- In2Ga3As3Bi2 (R3m): optB86b-vdW density of states within about 0.2 eV of the Fermi level 0.125 states/eV per atom
- BaIr2Ni (R3m): HSE06 density of states within about 0.2 eV of the Fermi level 0.579 states/eV per atom, mean Fermi velocity 1.187 10⁵ m/s
- NbPt2 (Immm), +3% uniaxial strain along [010]: HSE06 density of states within about 0.2 eV of the Fermi level 0.421 states/eV per atom, mean Fermi velocity 7.906 10⁵ m/s, energy relative to the unstrained cell 9.440 meV/atom, uniaxial stress, positive in tension 6.837 GPa
- TiGeAs (P4/nmm): HISS+SOC density of states within about 0.2 eV of the Fermi level 0.304 states/eV per atom
- ZrMoSe3Te (P3m1), -1% biaxial strain in the (0001) plane: TPSS density of states within about 0.2 eV of the Fermi level 0.435 states/eV per atom
- Sc2Zn (Cmcm): r²SCAN density of states within about 0.2 eV of the Fermi level 0.967 states/eV per atom
- GaB2NSb2 (P3m1): r²SCAN density of states within about 0.2 eV of the Fermi level 0.075 states/eV per atom
- BaPt2P4 (Immm): rMS-RPBEl density of states within about 0.2 eV of the Fermi level 0.208 states/eV per atom
- CdGeSe2 (P4/mmm): vdW-DF2 density of states within about 0.2 eV of the Fermi level 0.158 states/eV per atom, mean Fermi velocity 4.063 10⁵ m/s, shear modulus (Hill average) 27.36 GPa, Young's modulus (Hill average) 69.29 GPa, elastic constant C11 86.34 GPa, elastic constant C12 40.23 GPa
- CuZrSe2 (P-3m1): r2SCAN-L density of states within about 0.2 eV of the Fermi level 0.455 states/eV per atom, mean Fermi velocity 4.797 10⁵ m/s
- VTaMoRu (P4mm): PBEsol density of states within about 0.2 eV of the Fermi level 0.463 states/eV per atom, mean Fermi velocity 3.751 10⁵ m/s, shear modulus (Hill average) 108.1 GPa, Young's modulus (Hill average) 284.5 GPa, elastic constant C11 448.5 GPa, elastic constant C12 160.0 GPa
- Ti2InC MAX phase, +2.4% biaxial strain in the (10-10) plane: PBEsol density of states within about 0.2 eV of the Fermi level 0.321 states/eV per atom, energy relative to the unstrained cell 15.67 meV/atom, mean in-plane stress, positive in tension 6.790 GPa
- SrMgZnSi2 (I-4m2), on the lattice of SrAgZnSi2: WC density of states within about 0.2 eV of the Fermi level 0.244 states/eV per atom
- Sr2Ir2AlSi (P4mm), -4.5% biaxial strain in the (001) plane, other dimensions held: HSE12 density of states within about 0.2 eV of the Fermi level 0.461 states/eV per atom
- MoNi5 (Cmmm): LDA density of states within about 0.2 eV of the Fermi level 0.902 states/eV per atom
- AuBrCl (P21/m): PBEsol density of states within about 0.2 eV of the Fermi level 0.749 states/eV per atom
- L11 PtCu (R-3m), +4.5% biaxial strain in the (11-20) plane: LDA (VWN) density of states within about 0.2 eV of the Fermi level 0.465 states/eV per atom, mean Fermi velocity 7.153 10⁵ m/s
- MoCo2B2 (I4/mmm), on the lattice of NbCo2B2: WC density of states within about 0.2 eV of the Fermi level 0.680 states/eV per atom
- ScNb2Mn3 (P4/mmm), at 8 GPa: HSE12s (remark: doubtful: the cells may be in different spin or electronic states, so their differences needn't come from the stated change) density of states within about 0.2 eV of the Fermi level 0.608 states/eV per atom, spin polarisation near the Fermi level -20.59 %, largest spin moment on one atom 4.156 μB
- Hf3AgGa2 (P4/mmm): optB88-vdW density of states within about 0.2 eV of the Fermi level 0.740 states/eV per atom
- MnAu5 (Cmmm), on the lattice of MnPd5: WC density of states within about 0.2 eV of the Fermi level 0.398 states/eV per atom, spin polarisation near the Fermi level -24.99 %, largest spin moment on one atom 3.853 μB
- Pd5Ag3 (Cmmm), +1.6% uniaxial strain along [010], other dimensions held: AM05 density of states within about 0.2 eV of the Fermi level 0.834 states/eV per atom, energy relative to the unstrained cell 2.327 meV/atom, uniaxial stress, positive in tension 3.129 GPa
- CaAuZn2Sn (I4mm): rMS-RPBEl density of states within about 0.2 eV of the Fermi level 0.409 states/eV per atom
- Y4AsSbBi2 (P2/m), on the lattice of Sc4AsSbBi2: LDA density of states within about 0.2 eV of the Fermi level 0.158 states/eV per atom